Simulation summary

Crystal & Symmetry & Functional & Remark & ΔHf [eV per atom] \\
\hline
ZrTa2SnSe8 & P2/m & r2SCAN+rVV10 & - & -0.94 \\
TlInBiH & P3m1 & RPA@r2SCAN & - & 0.11 \\
RuPdGe2Si2 & R-3m & SevenNet-l3i5 (machine-learned potential) & - & -0.20 \\
LaInCuTeSe2 & Pm & PET-OMAD-S (machine-learned potential) & - & -0.82 \\
ThSe2 & P4/nmm & r²SCAN & - & -1.92 \\
ordered Hf1.5Ti1.5Ir & R32 & PBEsol+SOC & doubtful: it includes the strain energy of another functional's geometry & -0.51 \\
IrPd2NiSi4 & Pm & MACE-MPA-0 (machine-learned potential) & - & -0.56 \\
cubic KCdF3 & Pm-3m & PBEsol+D3(BJ) & - & -2.41 \\
BaRh3Ge2 & P6/mmm & PET-OMAD-S (machine-learned potential) & - & -0.68 \\
YPd6Sb & P4/mmm & OFR2 & doubtful: it includes the strain energy of another functional's geometry & -0.59 \\
Ti3V3MoFe & R-3 & HSE06 & - & 0.20 \\
Ta3Nb & Cmcm & MS-B86bl & doubtful: it includes the strain energy of another functional's geometry & 0.00 \\
B5Al3N4As4 & R3m & WC & doubtful: it includes the strain energy of another functional's geometry & -0.34 \\
AgAuI4 & C2/m & r2SCAN+D3(BJ) & - & -0.33 \\
ordered Hg0.2Zn0.8S0.6Se0.4 & Imm2 & PBEsol & - & -0.62 \\
SnGe12C3 & Pm & r²SCAN & - & 0.45 \\
NaNdSe2 & R-3m & PBEsol & - & -1.64 \\
In3BN4 & Imm2 & PET-MAD-S 1.6 (machine-learned potential) & - & 0.04 \\
TiNbGaC & P-6m2 & HSE06 & - & -0.83 \\
vacancy-ordered double perovskite rubidium hexabromopalladate & - & r2SCAN+D3(BJ) & - & -1.35 \\
Y4Pb3Si5 & C2 & LDA & doubtful: it includes the strain energy of another functional's geometry & -0.35 \\
Co3RuAl4 & Im-3m & RPA@PBEsol & doubtful: it includes the strain energy of another functional's geometry & -0.55 \\
Y2NiZn & P21/m & r²SCAN & - & -0.38 \\
Ba3In2O6 & I4/mmm & LAK & - & -2.51 \\